Simulation summary

With HSE06 hybrid DFT, we obtain for Hf0.5Zr0.5O2 in the polar orthorhombic Pca2_1 structure with La replacing 12.5% and Si replacing 6.25% of the cations, charge-balanced by vacancies on 3.12% of the O sites (unstressed, one Hf13Zr13La4Si2O62 special quasi-random structure, single-domain, long axis labelled 1, positive 3 along the polarization relative to the fluorite parent phase) (remark: not checked against measurements; the polar phase is strongly distorted) a stress-form piezoelectric constant (e31) of -0.78 C m⁻², a stress-form piezoelectric constant (e32) of -0.67 C m⁻², a stress-form piezoelectric constant (e15) of -0.10 C m⁻² and a stress-form piezoelectric constant (e24) of 0.44 C m⁻².
Calculations on tantalum (space group Im-3m) ((112)[-1-11] shear loading, all other σij = 0) with DFT (PBEsol) (remark: not checked against measurements; in r2SCAN an instability sets in before the peak) yield an engineering shear strain γ at the ideal shear strength of 19.7 %.
Calculations on an O atom (bonded to 1 In, 1 Ga and 2 Zn; 3.68 Å from the defect) at interstitial H (charge +1; as a hydroxyl; nearest metals Zn at 2.5 Å, Zn at 2.5 Å, In at 2.6 Å, In at 2.8 Å and In at 3.1 Å) in InGaZnO4 in the amorphous state with HSE06 on r2SCAN geometries (remark: such values missed their lab check; a learned potential made the glass; includes a lasting rearrangement of the glass) yield a ¹⁷O NMR quadrupolar coupling parameter C_Q of 3.45 MHz.
Calculations on an isolated Zr atom on suspended single-layer h-BN containing a hexavacancy (one hexagonal ring removed) (as adsorbed) with r2SCAN+rVV10 yield a Bader partial charge of zirconium of 1.64 e, a μ_Zr (Hirshfeld) of 1.38 Bohr magnetons, a total magnetisation of 2 Bohr magnetons and a shortest Zr–N distance d_min of 2.41 Å.
Calculations on gaseous TeMe(SMe) (name: (methanethiolato)(methyl)tellurium) with ωB97X-D3(BJ) yield a zero-point energy correction of 2.078 eV.
With RPBE + a wind-force scattering model, we obtain for the exchange of a host Zr atom with a neighboring Zr vacancy in ZrAl (space group Cmcm) (jump vector (0, 0, 1) in fractional coordinates, jump length 4.27 Å) (remark: the same calculation in r2SCAN missed its lab check; may depend on the cell's size; its sign is often wrong in transition metals) a wind effective charge–resistivity product K for current along the hop direction (negative if the atom is pushed with the electrons) of -363 micro-ohm cm.
With transition-state theory on HSE06-D3(BJ)//r2SCAN+rVV10, we obtain for tetrakis(dimethylamido)hafnium adsorbed on m-ZrO2(-111) hydroxylated with 4.5 bridging OH nm⁻² (1.33 nm² periodic slab model) (remark: not checked against measurements; includes a rearrangement of the surface) an activation energy for molecular desorption from the Arrhenius equation at 250 °C of 3.03 eV, a common logarithm of k_des in s⁻¹ for the molecularly adsorbed species leaving intact at 150 °C of -10.9, a common logarithm of k_des in s⁻¹ for the molecularly adsorbed species leaving intact at 250 °C of -3.9, a common logarithm of k_des in s⁻¹ for the molecularly adsorbed species leaving intact at 350 °C of 0.7 and a common logarithm of k_des in s⁻¹ for the molecularly adsorbed species leaving intact at 450 °C of 4.1.
With PBE0-D3(BJ)/SMD//B3LYP-D4 with no outer waters, we obtain for the aqueous conversion of [WO(C3H4O3)(OH)2(H2O)] (distorted octahedral, singlet, ligand bound by 1 alcohol O and 1 carboxyl O) to [WO2(C3H5O3)(OH)(H2O)] (octahedral, singlet, ligand bound by 1 alcohol OH and 1 carboxyl O, protonated at coordinated alcohol O) (balanced by liquid water; ligand, in any protonation state: L-lactate) (remark: not checked against measurements) a standard Gibbs energy difference (products − reactants) at 25 °C of 14.5 kJ mol⁻¹.
Calculations on the reaction BH2OC(CF3)(CHC(CF3)(O))* → BHOC(CF3)(CHC(CF3)(O))* + H* on Ir(211) with r2SCAN+rVV10//rev-vdW-DF2 (remark: the same calculation in rev-vdW-DF2 missed its lab check; the barrier may be far too high, as the path may not begin at the reactant's lowest pose) yield an ETS relative to the gas-phase reactant of -3.07 eV.
Calculations on a Si atom (in C3H9Si; bonded to 3 C, and to Si of the surface) of reacted SiMe3(NHSiMe3) (split into C3H9Si (on Si) and C3H10NSi (on Si)) on bare Si(100), with buckled dimers (p(2×2)) (coverage 0.85 per nm²) with PBEsol ΔSCF on r2SCAN+rVV10 geometries (remark: not checked against measurements; other products may be lower) yield a core-level Si 2p3/2 binding-energy shift (relative to Si bonded to N and 3 C in gaseous SiMe3(NHSiMe3)) of -1.03 eV.
Calculations on the gas-phase dissociation MoOF4 → MoOF3 + F with PBE0-D3(BJ)//ωB97X-D3(BJ) (remark: not checked against measurements) yield a bond cleavage energy at 0 K of 4.28 eV.
Calculations on the exit-channel complex of the gas-phase InF3 + Al(CH3)2Cl → InClF2 + Al(CH3)2F ligand exchange (singlet spin state) with ωB97M-V//ωB97X-D3(BJ) (remark: not checked against measurements) yield a ΔH(298 K) relative to separated reactants of -272.1 kJ mol⁻¹.